When N on Si's site near the interface of pseudomorphic Si0.75Ge0.25 on Si(001) (0.3 Å from interface 1 on the Si0.75Ge0.25 side) is calculated with TASK (remark: one site in one model; shallow levels aren't counted), the energetically favoured charge state with EF at the top of the Si0.75Ge0.25 valence band is 0.00 e and the stable charge state for the Fermi level at the Si0.75Ge0.25 conduction band minimum is -1 e.
When an O vacancy with added H near the interface of SiO2 on Si0.75Ge0.25(001) strained to Si (0.3 Å into the Si0.75Ge0.25 from interface 1) is calculated with HSE06 (remark: one site in one model; shallow levels aren't counted), the energetically favoured charge state with EF at the top of the Si0.75Ge0.25 valence band is 1 e and the stable charge state for the Fermi level at the Si0.75Ge0.25 conduction band minimum is -1 e.